| Crystal | Case | Functional | Remark | ¹⁷O quadrupolar coupling constant C_Q [MHz] |
|---|---|---|---|---|
| amorphous InGaZnO4 of low density (5.53 g/cm³) | O atom (bonded to 1 In and 2 Ga; 3.00 Å from the defect) at interstitial H (charge -1; as H on metal; nearest metals Zn at 1.6 Å, Zn at 1.7 Å, Zn at 2.9 Å, Zn at 3.1 Å and In at 3.3 Å) | HSE06 on r²SCAN geometries | such values missed their lab check; a learned potential made the glass; usually not the lowest form at this charge | 6.34 |